At the r2SCAN meta-GGA level, the 12 O atoms (those within 4 Å of the defect) at an O vacancy (charge +2; the missing O was bonded to 3 Ga; nearest metals Ga at 1.9 Å, Ga at 1.9 Å, Ga at 2.4 Å, Zn at 2.7 Å and Zn at 3.1 Å) in amorphous oxide with a metal composition of In:Ga:Zn = 1:3:2 (remark: not checked against measurements; a learned potential made the glass; without the cell's charged background, about 0.2 eV higher per unit of positive charge) shows an average initial-state O 1s core-level binding energy shift relative to the same atoms in the defect-free structure of 0.52 eV.
According to r2SCAN meta-GGA, the 11 O atoms (those within 4 Å of the defect) at an O vacancy (charge +2; the missing O was bonded to 1 In and 3 Zn; nearest metals Zn at 1.9 Å, In at 2.6 Å, Zn at 2.7 Å, Zn at 2.7 Å and Zn at 3.1 Å) in amorphous oxide of In and Zn in the atomic ratio 1:3 (remark: not checked against measurements; a learned potential made the glass; without the cell's charged background, about 0.2 eV higher per unit of positive charge) has an average initial-state O 1s core-level binding energy shift relative to the same atoms in the defect-free structure of 0.29 eV.
According to r2SCAN meta-GGA, the 11 O atoms (those within 4 Å of the defect) at an O vacancy (charge 0; the missing O was bonded to 1 In and 3 Zn; nearest metals In at 1.9 Å, Zn at 2.0 Å, Zn at 2.5 Å, Zn at 2.6 Å and Zn at 3.3 Å) in amorphous In-Zn oxide (In:Zn = 1:2) (remark: not checked against measurements; a learned potential made the glass; the structure isn't a minimum in HSE06; includes a lasting rearrangement of the glass) has an average initial-state O 1s core-level binding energy shift relative to the same atoms in the defect-free structure of 0.06 eV.
At the r2SCAN meta-GGA level, the 12 non-hydroxyl O atoms (those within 4 Å of the defect) at interstitial H (charge -1; as a hydroxyl; nearest metals In at 2.5 Å, In at 2.7 Å, Ga at 2.9 Å, In at 3.0 Å and Ga at 3.0 Å) in amorphous InGaZnO4 of low density (5.53 g/cm³) (remark: not checked against measurements; a learned potential made the glass; it may ionize in a larger cell; metals trap two of the electrons, and in HSE06 such forms are almost never as stable as charge +1; without the cell's charged background, about 0.2 eV higher per unit of positive charge) shows an average initial-state O 1s core-level binding energy shift relative to the same atoms in the defect-free structure of -0.06 eV.
According to r2SCAN meta-GGA, the 13 O atoms (those within 4 Å of the defect) at interstitial H (charge -1; as H on metal; nearest metals Zn at 1.7 Å, In at 2.0 Å, Ga at 2.9 Å, Zn at 2.9 Å and Zn at 3.2 Å) in amorphous oxide with a metal composition of In:Ga:Zn = 3:1:2 (remark: not checked against measurements; a learned potential made the glass; usually not the lowest form at this charge; without the cell's charged background, about 0.2 eV higher per unit of positive charge) has an average initial-state O 1s core-level binding energy shift relative to the same atoms in the defect-free structure of 0.00 eV.
According to r2SCAN meta-GGA, the 10 O atoms (those within 4 Å of the defect) at interstitial H (charge -1; as H on metal; nearest metals Zn at 1.7 Å, In at 2.0 Å, In at 2.6 Å, Zn at 3.0 Å and Ga at 3.1 Å) in amorphous oxide with a metal composition of In:Ga:Zn = 5:1:6 (remark: not checked against measurements; a learned potential made the glass; usually not the lowest form at this charge; without the cell's charged background, about 0.2 eV higher per unit of positive charge) has an average initial-state O 1s core-level binding energy shift relative to the same atoms in the defect-free structure of 0.15 eV.
According to r2SCAN meta-GGA, the 10 non-hydroxyl O atoms (those within 4 Å of the defect) at interstitial H (charge -1; as a hydroxyl; nearest metals Zn at 2.5 Å, Ga at 2.8 Å, In at 2.8 Å, In at 3.0 Å and In at 3.0 Å) in amorphous oxide with a metal composition of In:Ga:Zn = 2:1:1 (remark: not checked against measurements; a learned potential made the glass; it may ionize in a larger cell; metals trap two of the electrons, and in HSE06 such forms are almost never as stable as charge +1; without the cell's charged background, about 0.2 eV higher per unit of positive charge) has an average initial-state O 1s core-level binding energy shift relative to the same atoms in the defect-free structure of -0.13 eV.
At the r2SCAN meta-GGA level, the 10 non-hydroxyl O atoms (those within 4 Å of the defect) at interstitial H (charge +1; as a hydroxyl; nearest metals In at 2.4 Å, In at 2.4 Å, In at 2.8 Å, In at 2.9 Å and In at 3.3 Å) in non-crystalline In<sub>2</sub>O<sub>3</sub> (remark: not checked against measurements; a learned potential made the glass; without the cell's charged background, about 0.2 eV higher per unit of positive charge) shows an average initial-state O 1s core-level binding energy shift relative to the same atoms in the defect-free structure of 0.09 eV.
According to r2SCAN meta-GGA, the 8 non-hydroxyl O atoms (those within 4 Å of the defect) at interstitial H (charge -1; as a hydroxyl; nearest metals Ga at 2.3 Å, In at 2.4 Å, In at 2.4 Å, Zn at 2.5 Å and Ga at 2.5 Å) in amorphous In-Ga-Zn oxide (In:Ga:Zn = 2:2:1) (remark: not checked against measurements; a learned potential made the glass; it may ionize in a larger cell; metals trap two of the electrons, and in HSE06 such forms are almost never as stable as charge +1; without the cell's charged background, about 0.2 eV higher per unit of positive charge) has an average initial-state O 1s core-level binding energy shift relative to the same atoms in the defect-free structure of 0.05 eV.
According to PBEsol on r2SCAN geometries, the model's 7 O atoms bonded to two Hf and one Pt in the amorphous HfO2 in a stack of amorphous HfO2 between Pt(111) electrodes (remark: atoms' shifts narrowly missed their lab check; one small model of the interface; the stack has a lower, rebuilt form; the shift's zero is unsure by a few tenths of an eV) has a mean initial-state ΔE<sub>B</sub>(O 1s) relative to the mean E<sub>B</sub> at 3–5.5 Å from the metal in amorphous HfO<sub>2</sub> of 0.51 eV, a lowest oxygen 1s core-level binding-energy shift (initial state) from the average over the amorphous HfO<sub>2</sub> region 3 to 5.5 Å from the metal of 0.40 eV and a highest oxygen 1s core-level binding-energy shift (initial state) from the average over the amorphous HfO<sub>2</sub> region 3 to 5.5 Å from the metal of 0.61 eV.
According to r2SCAN meta-GGA, the 91 O atoms in amorphous In-Ga-Zn oxide (In:Ga:Zn = 2:1:2) (defect-free, quenched sample 1) (remark: not checked against measurements; a learned potential made the glass) has an initial-state contribution to the oxygen 1s binding-energy shift, averaged over the 7 sites bonded to 2 gallium and 1 zinc atoms and referenced to the average of all oxygen sites of 0.14 eV, an initial-state contribution to the oxygen 1s binding-energy shift, averaged over the 4 sites bonded to 1 gallium and 3 zinc atoms and referenced to the average of all oxygen sites of -0.02 eV, an initial-state contribution to the oxygen 1s binding-energy shift, averaged over the 3 sites bonded to 2 indium and 2 gallium atoms and referenced to the average of all oxygen sites of -0.09 eV, a mean O 1s core-level binding-energy shift for the 8 sites with 2 In, 1 Ga and 1 Zn nearest neighbors (initial state, relative to the mean of all O sites) of 0.09 eV, an initial-state contribution to the oxygen 1s binding-energy shift, averaged over the 10 sites bonded to 2 indium and 1 zinc atoms and referenced to the average of all oxygen sites of -0.37 eV and an initial-state contribution to the oxygen 1s binding-energy shift, averaged over the 13 sites bonded to 2 indium and 2 zinc atoms and referenced to the average of all oxygen sites of 0.15 eV.
At the r2SCAN meta-GGA level, the 11 non-hydroxyl O atoms (those within 4 Å of the defect) at interstitial H (charge +1; as a hydroxyl; nearest metals Ga at 2.4 Å, Ga at 2.4 Å, Ga at 2.9 Å, Ga at 3.1 Å and Ga at 3.7 Å) in amorphous oxide of Ga and Zn in the atomic ratio 1:1 (remark: not checked against measurements; a learned potential made the glass; without the cell's charged background, about 0.2 eV higher per unit of positive charge) shows an average initial-state O 1s core-level binding energy shift relative to the same atoms in the defect-free structure of 0.09 eV.
According to r2SCAN meta-GGA, the 11 non-hydroxyl O atoms (those within 4 Å of the defect) at interstitial H (charge -1; as a hydroxyl; nearest metals Ga at 2.4 Å, Ga at 2.6 Å, Ga at 2.7 Å, Ga at 2.8 Å and Ga at 2.9 Å) in amorphous Ga2O3 (remark: not checked against measurements; a learned potential made the glass; metals trap two of the electrons, and in HSE06 such forms are almost never as stable as charge +1; includes a lasting rearrangement of the glass; without the cell's charged background, about 0.2 eV higher per unit of positive charge) has an average initial-state O 1s core-level binding energy shift relative to the same atoms in the defect-free structure of 0.01 eV.
At the PBEsol on r2SCAN geometries level, the model's 47 O atoms bonded to four Hf in the monoclinic HfO2(010) in a stack of monoclinic HfO2(010) between W(110) electrodes (remark: atoms' shifts narrowly missed their lab check; one small model of the interface; the shift's zero is unsure by a few tenths of an eV) shows an initial-state ⟨ΔBE⟩ of O 1s vs. the monoclinic HfO<sub>2</sub>(010) average at 3–5.5 Å from the metal of 0.22 eV, a lowest value of the initial-state contribution to the O 1s binding energy shift, measured from the mean line in monoclinic HfO<sub>2</sub>(010) at a distance of 3 to 5.5 Å from the metal of -0.17 eV and a maximum initial-state (IS) O 1s core-level binding-energy shift, with zero at the mean line 3–5.5 Å into the monoclinic HfO<sub>2</sub>(010) from the metal of 0.65 eV.
According to r2SCAN meta-GGA, the 10 O atoms (those within 4 Å of the defect) at interstitial H (charge -1; as H on metal; nearest metals Zn at 1.7 Å, In at 1.7 Å, Zn at 2.5 Å, In at 3.1 Å and In at 3.3 Å) in amorphous oxide with a metal composition of In:Ga:Zn = 5:1:3 (remark: not checked against measurements; a learned potential made the glass; usually not the lowest form at this charge; without the cell's charged background, about 0.2 eV higher per unit of positive charge) has an average initial-state O 1s core-level binding energy shift relative to the same atoms in the defect-free structure of -0.27 eV.
According to r2SCAN meta-GGA, the 9 non-hydroxyl O atoms (those within 4 Å of the defect) at interstitial H (charge -1; as a hydroxyl; nearest metals Zn at 2.3 Å, Zn at 2.5 Å, Zn at 2.6 Å, In at 2.9 Å and Zn at 2.9 Å) in amorphous In-Ga-Zn oxide (In:Ga:Zn = 1:1:2) (remark: not checked against measurements; a learned potential made the glass; it may ionize in a larger cell; metals trap two of the electrons, and in HSE06 such forms are almost never as stable as charge +1; includes a lasting rearrangement of the glass; without the cell's charged background, about 0.2 eV higher per unit of positive charge) has an average initial-state O 1s core-level binding energy shift relative to the same atoms in the defect-free structure of 0.10 eV.
At the r2SCAN meta-GGA level, the 12 O atoms (those within 4 Å of the defect) at an O vacancy (charge 0; the missing O was bonded to 3 In; nearest metals In at 1.7 Å, In at 1.8 Å, In at 2.2 Å, In at 3.2 Å and Ga at 3.6 Å) in amorphous oxide with a metal composition of In:Ga:Zn = 3:1:1 (remark: not checked against measurements; a learned potential made the glass) shows an average initial-state O 1s core-level binding energy shift relative to the same atoms in the defect-free structure of 0.09 eV.
According to r2SCAN meta-GGA, the 14 non-hydroxyl O atoms (those within 4 Å of the defect) at interstitial H (charge +1; as a hydroxyl; nearest metals Ga at 2.3 Å, Ga at 2.6 Å, Ga at 2.6 Å, Ga at 2.7 Å and Ga at 2.9 Å) in amorphous oxide of In and Ga in the atomic ratio 1:5 (remark: not checked against measurements; a learned potential made the glass; without the cell's charged background, about 0.2 eV higher per unit of positive charge) has an average initial-state O 1s core-level binding energy shift relative to the same atoms in the defect-free structure of 0.18 eV.
According to r2SCAN meta-GGA, the 15 O atoms (those within 4 Å of the defect) at an O vacancy holding two H (charge 0; as two H on metals; the missing O was bonded to 2 In and 1 Zn; nearest metals In at 2.0 Å, Zn at 2.3 Å, In at 2.4 Å, Ga at 2.8 Å and Ga at 3.4 Å) in amorphous oxide with a metal composition of In:Ga:Zn = 3:2:1 (remark: not checked against measurements; a learned potential made the glass) has an average initial-state O 1s core-level binding energy shift relative to the same atoms in the defect-free structure of 0.14 eV.
At the r2SCAN meta-GGA level, the 9 non-hydroxyl O atoms (those within 4 Å of the defect) at interstitial H (charge +1; as a hydroxyl; nearest metals Zn at 2.5 Å, Zn at 2.7 Å, Zn at 2.8 Å, In at 2.9 Å and Ga at 3.6 Å) in amorphous oxide with a metal composition of In:Ga:Zn = 4:2:3 (remark: not checked against measurements; a learned potential made the glass; without the cell's charged background, about 0.2 eV higher per unit of positive charge) shows an average initial-state O 1s core-level binding energy shift relative to the same atoms in the defect-free structure of 0.14 eV.
At the PBEsol on HSE06 geometries level, the model's 39 O atoms bonded to three Hf in the orthorhombic HfO2 in a stack of orthorhombic-phase (100) HfO<sub>2</sub> on top of a-Al<sub>2</sub>O<sub>3</sub> (remark: atoms' shifts narrowly missed their lab check; one small model of the interface) shows a mean initial-state O 1s binding-energy shift (relative to the mean line inside the orthorhombic HfO2) of -0.16 eV, a lowest initial-state O 1s binding-energy shift (relative to the mean line inside the orthorhombic HfO2) of -0.43 eV and a highest initial-state O 1s binding-energy shift (relative to the mean line inside the orthorhombic HfO2) of 0.11 eV.
According to r2SCAN meta-GGA, the 14 O atoms (those within 4 Å of the defect) at an O vacancy holding one H (charge +1; as H on metal; the missing O was bonded to 2 In and 2 Zn; nearest metals In at 2.1 Å, Zn at 2.2 Å, Zn at 2.6 Å, In at 2.6 Å and Zn at 3.3 Å) in amorphous In-Zn oxide (In:Zn = 2:1) (remark: not checked against measurements; a learned potential made the glass; without the cell's charged background, about 0.2 eV higher per unit of positive charge) has an average initial-state O 1s core-level binding energy shift relative to the same atoms in the defect-free structure of 0.10 eV.
According to PBEsol on r2SCAN geometries, the model's 2 O atoms bonded to one Hf and one Ta in the amorphous HfO2 in a stack of amorphous HfO2 between TaN(001) electrodes with 4.8 more O per nm² (remark: atoms' shifts narrowly missed their lab check; one small model of the interface; the stack has a lower, rebuilt form; the shift's zero is unsure by a few tenths of an eV) has a mean initial-state ΔE<sub>B</sub>(O 1s) relative to the mean E<sub>B</sub> at 3–5.5 Å from the metal in amorphous HfO<sub>2</sub> of -0.34 eV, a lowest oxygen 1s core-level binding-energy shift (initial state) from the average over the amorphous HfO<sub>2</sub> region 3 to 5.5 Å from the metal of -0.47 eV and a highest oxygen 1s core-level binding-energy shift (initial state) from the average over the amorphous HfO<sub>2</sub> region 3 to 5.5 Å from the metal of -0.21 eV.
According to r2SCAN meta-GGA, the 11 O atoms (those within 4 Å of the defect) at interstitial H (charge -1; as H on metal; nearest metals Zn at 1.6 Å, Zn at 1.7 Å, Zn at 2.7 Å, Zn at 2.7 Å and Zn at 2.8 Å) in amorphous oxide of In and Zn in the atomic ratio 1:5 (remark: not checked against measurements; a learned potential made the glass; usually not the lowest form at this charge; without the cell's charged background, about 0.2 eV higher per unit of positive charge) has an average initial-state O 1s core-level binding energy shift relative to the same atoms in the defect-free structure of -0.13 eV.